compound	symmetry	case	theory	remark	result
As dangling-bond defect (Ga2In back-bonded) in the near-interface region of the Al2O3/In0.5Ga0.5As(110) stack	-	0.6 Å into the In0.5Ga0.5As from interface 1, the upper (110) face of In0.5Ga0.5As against Al2O3, Fermi level at the VBM of In0.5Ga0.5As, against H2 molecules	HISS	one site in one model; the defect moves or rebonds away from this site; a charge may be bound only by the small cell; not checked against measurements	formation energy in charge state 0, referenced to the H-passivated site -0.02 eV
aqueous conversion of [Co(C3H6NO2)(H2O)4]⁺ (octahedral, quartet, ligand bound by 1 amine N and 1 carboxyl O) to [Co(C3H6NO2)(H2O)3]⁺ (trigonal bipyramidal, quartet, ligand bound by 1 amine N and 1 carboxyl O)	-	balanced by liquid water; ligand, in any protonation state: β-alaninate	r²SCAN-D4/SMD//B3LYP-D4 with no outer waters	not checked against measurements	standard Gibbs energy change (ΔG°, 25 °C) 16.5 kJ mol⁻¹
gas-phase reaction Pb(OH)4 → Pb(OH)3 + OH	-	-	ωB97M(2)//PBE0-D3(BJ)	not checked against measurements	BDE_298 257.1 kJ mol⁻¹
gaseous Mo(MeCp)(CO)2⁻	-	singlet, anion of: dicarbonyl(methylcyclopentadienyl)molybdenum	ωB97M-V//ωB97X-D3(BJ)	-	E(triplet) − E(singlet) 0.21 eV
SiO2 on the polar faces of GaN	-	model's 18 O atoms bonded to one Ga and one Si in the amorphous SiO2 in a stack	PBEsol on HSE06 geometries	atoms' shifts narrowly missed their lab check; one small model of the interface	average initial-state oxygen 1s core-level binding energy shift with respect to the mean line position within the amorphous SiO2 -0.39 eV; lowest initial-state contribution to the oxygen 1s chemical shift from the mean peak position inside the amorphous SiO2 -0.74 eV; max initial-state ΔEB(O 1s) relative to the average EB inside the amorphous SiO2 0.01 eV
clean Mo(110)	-	tricarbonyl(cycloheptatriene)molybdenum adsorbed on a full inhibitor layer of 3-hexyne (bound by hexyne → C6H9* + ½ H2; 3.3 per nm²), 1.54 nm² supercell, gas pressure 10 Pa	transition-state theory on rev-vdW-DF2//r²SCAN+rVV10	not checked against measurements; with estimated vibrations	log10(θ) at adsorption-desorption equilibrium for the intact molecule, 250 °C, reactions ignored -9.3
nitrogen vacancy (V_N) in the vicinity of the Si2N2O/Si(001) interface	-	0.7 Å into the amorphous Si2N2O from interface 2, site bonded to 3 Si, EF at the VBM of Si, vs. N2 molecules	HISS	one site in one model; the defect moves or rebonds away from this site; not checked against measurements	formation energy of the +1 charge state 0.70 eV; formation energy of the 0 charge state 2.21 eV; formation energy of the -1 charge state 3.58 eV
SiI3CH2CHCH2 adsorbed on Si-terminated PtSi(011) (axes b < a < c)	-	-	detailed balance with unit sticking on r²SCAN+rVV10//rev-vdW-DF2	the same calculation in rev-vdW-DF2 missed its lab check on binding energies	log₁₀ of the desorption rate coefficient in s⁻¹ at 200 °C -4.6; log₁₀ of the desorption rate coefficient in s⁻¹ at 300 °C -0.3; log₁₀ of the desorption rate coefficient in s⁻¹ at 400 °C 2.7
H2 adsorbed on Ni/Si-terminated NiSi(111) precovered with 5.2 H per nm²	-	1.16 nm² cell	rev-vdW-DF2	the search may have missed a lower arrangement of the layer	shortest H-Ni distance (adsorbate H, surface Ni) 1.67 angstrom; intramolecular H–H bond length of the adsorbed species 0.83 angstrom
hydroxylated (0001) surface of wurtzite ZnO with 5.6 bridging OH groups per nm²	-	reaction SiMe3(NMe2) → SiMe3* + NMe2* (SiMe3(NMe2) = (dimethylamino)trimethylsilane), 1.08 nm² supercell, gas pressure 10 Pa	transition-state theory on r²SCAN+rVV10	this method missed its lab check on sticking probabilities; includes a rearrangement of the surface; the polar slab has an unscreened field; the saddle may be that of another motion	Arrhenius activation energy referenced to the adsorbed state at 250 °C 0.58 eV; log10 of the forward prefactor in s⁻¹ at 250 °C, with the adsorbed state as the initial state 11.6; decadic logarithm of the rate coefficient in s⁻¹ for reaction out of the adsorbed state at 250 °C 6.1; log10 of the site-normalized forward reaction rate in s⁻¹ at 250 °C, treating the reaction as irreversible 0.0
rs-MgO (16-f.u. supercell, 1 Mg replaced with Be)	-	(111) film at -2% biaxial strain, space group Cm, pseudocubic axes a ≤ b ≤ c	DFT (PBEsol)	the same calculation in r2SCAN+rVV10 missed its lab check; r2SCAN+rVV10 missed a lab check of how strain shifts anatase's soft mode	soft-mode wavenumber along a 407 cm^-1; wavenumber of the soft transverse optical phonon polarised along b 407 cm^-1; frequency of the soft mode polarized along c 369 cm^-1; soft-mode share of the a-axis lattice permittivity 0.10; soft-mode fraction of the ionic dielectric constant along b 0.10; Δε_soft/ε_ion along c 0.14
cyclo[C(CH2CH3)(O)CHCHCHCHCH]* → cyclo[C(CH2CH3)(O)CHCCHCHCH]* + H* on Ru(0001)	-	-	r²SCAN+rVV10//rev-vdW-DF2	the same calculation in rev-vdW-DF2 missed its lab check	barrier height from the adsorbed reactant to the transition state 0.86 eV
HF2⁻-mediated Si–O bond scission in the SiO2 model cluster Si(OSiH3)(OH)2-OSiH3 in water	-	associative attack at 1 molar etchant, with 3 more water molecules included explicitly	ωB97M-V/SMD//B3LYP-D4	this method missed its lab check	overall free-energy barrier ΔG‡ (25 °C, largest climb from the reactants or any earlier minimum) 46.6 kJ mol⁻¹; log10 of the Eyring rate constant per bond (s⁻¹) at 25 °C and 1 M etchant 4.6; log k2 (Eyring, per bond, k2 in M⁻¹ s⁻¹, 25 °C, infinite dilution) 4.6
AlSb	F-43m	Sn on Sb's site, with the pure elements as reservoirs	HSE06 hybrid DFT	a lower state may be missing; not checked against measurements	defect formation enthalpy with the Fermi energy at midgap 0.98 eV; stable charge state q at midgap EF -1 e; formation energy at the VBM for charge state 0 1.64 eV; formation energy at the VBM for charge state -1 1.86 eV
substitutional Cl at the O site in a-InGaZnO with In:Ga:Zn = 4:1:1	-	where the host O had bonds of 1.96 Å to Zn and 2.09, 2.14 and 2.20 Å to In, Fermi level at the bottom of the conduction band, with respect to 1/2 Cl2 and 1/2 O2	HSE06 hybrid DFT	a learned potential made the glass; not checked against measurements; one site in one model; the ion has left its site, so it's more like an interstitial near a neutral vacancy; includes a lasting rearrangement of the glass	energy required to form the defect in charge state -1 3.68 eV
Ni4 cluster adsorbed on monolayer WSe2	-	minimum-energy surface-parallel geometry	r²SCAN+rVV10	the flat form isn't level	smallest Ni-Ni separation within the cluster 2.21 angstrom; d_min to surface Se 2.21 angstrom; cluster net charge from Bader analysis 0.41 e; net spin magnetisation of the cluster by Hirshfeld partitioning 2.2 Bohr magnetons; energy to detach the cluster from the support with its shape held frozen (positive if bound) 3.06 eV
Mo3Si	Pm-3n	-	PBEsol + non-self-consistent spin-orbit coupling on rescaled r²SCAN geometries	not checked against measurements	bulk ballistic conductance per unit area along [001] at 300 K 0.805 ×10¹⁵ S/m²
gas-phase dissociative electron attachment e⁻ + Ir(MeCp)(CO) → Ir(CO) + MeCp⁻	-	-	ωB97M-V//ωB97X-D3(BJ)	not checked against measurements; a ground state's spin is unsure	thermochemical onset at 0 K 1.56 eV
RuCp2 adsorbed on bare C54-TiSi2(001)	-	coverage 0.64 per nm², intact	rev-vdW-DF2	partly dissociated, with a bond stretched by over 18%; the thin slab distorts; the surface is metastable, as it has a lower form	shortest adsorbate–surface Ru–Ti distance 2.83 angstrom
amorphous gallium-zinc oxide (2:1 Ga:Zn)	-	O atom (bonded to 2 Ga and 1 Zn at 1.80 to 2.02 Å), pristine, quenched model 1	HSE06 on r²SCAN geometries	such values missed their lab check; a learned potential made the glass	¹⁷O NMR quadrupolar coupling parameter C_Q 5.02 MHz
the gas-phase reaction Hf(CH2SiMe3)Cl3 → HfCl3 + CH2SiMe3	-	-	PBE0-D3(BJ)	-	reactant Hf-C distance to the leaving group 2.142 angstrom; overall Wiberg-Mayer bond order between the leaving ligand and the rest of the complex 0.94; relaxed force constant of the cleaved bond, before cleavage 224 N/m; net Bader charge on the leaving group in the reactant -0.47 e; electronic dissociation energy to unrelaxed fragments 398 kJ mol⁻¹
neutral B atom interacting with a neutral Se atom in vacuum	-	lowest electronic state found, head-on collision, vs. center-of-mass energy	scalar-relativistic Hartree-Fock	not checked against measurements	turning-point distance for a collision energy of 1000 eV 0.3533 angstrom; turning-point distance for a collision energy of 3000 eV 0.2112 angstrom
diamond cubic Si	Fd-3m	Bi on Si's site next to C on Si's site, charge -1, atom: C with 3 Si at 1.88 to 1.90 Å, part of the defect	r²SCAN ΔSCF	such values missed their lab check; one k-point can split like atoms by about 0.3 eV	C 1s core-level binding energy shift relative to substitutional C on the Si site in charge state 0 -1.97 eV; C 1s initial-state CLS vs. C_Si (q = 0) -1.60 eV; C 1s XPS shift due to final-state effects (referenced to carbon substituting for silicon in the 0 charge state) -0.37 eV
the reaction Si3H8* + Br* → SiH3SiH2SiH2* + HBr* on Si-terminated NbSi2(10-12)	-	-	optB88-vdW//rev-vdW-DF2	not checked against measurements	ΔE_rxn (species adsorbed separately) 0.81 eV
bare rutile TiO2(110)	-	reaction SiMe3(NMe2) → SiMe3* + NMe2* (dissociative adsorption), slab model with a 1.15 nm² lateral cell	ωB97M-V//r²SCAN+rVV10	r2SCAN+rVV10 missed its lab check on barriers; sensitive to the slab's thickness	transition-state energy relative to the adsorbed state 1.06 eV; ETS relative to separated reactants -0.21 eV; barrier for the reverse reaction 1.95 eV; maximum uphill energy along the reaction pathway, from any state to any later one 1.06 eV
unsupported (010) nanosheet comprising 6 cationic layers of m-Hf0.5Zr0.5O2 (P21/c)	-	alternately stacked Hf and Zr planes, NH replacing O at a coverage of 2 per 27 Å² cell on each face	r²SCAN+rVV10	not checked against measurements	average net cation charge from Bader analysis in cation layer 1 from the surface, mean of both surfaces 2.55 e; average net cation charge from Bader analysis in cation layer 2 from the surface, mean of both surfaces 2.62 e; average net cation charge from Bader analysis in cation layer 3 from the surface, mean of both surfaces 2.66 e
Al–Cl bond-breaking step Al[MeC(NMe)2]Cl2* → Al[MeC(NMe)2]Cl* + Cl* on CoAl(110) (mixed Al/Co termination)	-	Me-amd: N,N'-dimethylacetamidinate	r²SCAN+rVV10//rev-vdW-DF2	this method puts whole depositions too far uphill; the slab's lower magnetic state isn't used	ΔE_rxn (species adsorbed separately) -0.19 eV
amorphous InGaZnO4 (a-InGaZnO4)	-	O atom (neighbours Ga at 1.83 Å (which has 4 O), Ga at 1.87 Å (4 O), In at 2.17 Å (6 O)), quenched structure 7, no defects, broadening of 1 eV, energy axis shifted so the ZnO peak matches experiment	r²SCAN with a full core hole	not checked against measurements; a learned potential made the glass	O K-edge absorption cross section at the 1st of 2 peaks 0.93 Mb; oxygen K-edge photoabsorption cross section at peak 2 of 2 0.40 Mb
W(110), with half a layer of O in threefold hollows (2×1)	-	reaction Hf(NMe2)4 → C8H23HfN4* + H* (by C-H scission, on the surface's metal atoms; Hf(NMe2)4 = tetrakis(dimethylamido)hafnium), 1.13 nm² cell	rev-vdW-DF2//r²SCAN+rVV10	r2SCAN+rVV10 missed its lab check on barriers	ETS relative to the separated reactants -1.90 eV
Sb_4 on the α-cristobalite SiO2(101) surface, surface F concentration 4.9 nm⁻²	-	before reaction with the surface	DFT (PBEsol)	the same calculation in r2SCAN+rVV10 missed its lab check; the flat form isn't level	energy of the heaped or upright form less the flat-lying form -1.98 eV
the reaction vtms* → Si(CH3)3* + CH2CH* on Al-terminated θ-CuAl2(001)	-	vtms: vinyltrimethylsilane, SiC5H12	r²SCAN+rVV10//rev-vdW-DF2	not checked against measurements	ΔE_rxn (species adsorbed separately) 0.11 eV
bixbyite In2O3	Ia-3	Cl on O's site, with the pure elements as reservoirs	rev-vdW-DF2 with HSE06 band edges	not converged with the cell's size; not checked against measurements	defect formation enthalpy with the Fermi energy at midgap 1.35 eV; stable charge state q at midgap EF 1 e